DFT results

[vdW-DF] 3C-BaOsO3: density of states within about 0.4 eV of the Fermi energy = 0.653 states/eV per atom, degree of spin polarisation around E_F = -2.48 %, maximum local spin moment = 0.433 μ_B
[HSE06 hybrid DFT] Sc8As3Se4 (space group C2/m): density of states within about 0.4 eV of the Fermi energy = 0.368 states/eV per atom